clean NiSi(010) (Pnma setting, b the shortest axis), surface Si atom (bonded to 4 Ni and Si, and to N of the adsorbate; level with the adsorbate-free surface's top heavy atom) beside intact adsorbed N2H4, adsorbate coverage of 0.89 per nm² by r²SCAN+rVV10 (remark: the thin slab distorts; the surface is metastable, as it has a lower form; at best metastable, as a reacted form is lower) => shortest bond length Si-Ni 2.24 Å, longest bond length Si-Ni 2.41 Å, bond length Si-Si 2.45 Å, bond length Si-N (to the adsorbate) 1.94 Å